Formula, Space group, Case, Theory, Cell volume per atom [A^3/atom]
ZnCd3O4, P-43m, -1% biaxial strain in the (001) plane, r2SCAN+rVV10, 14.8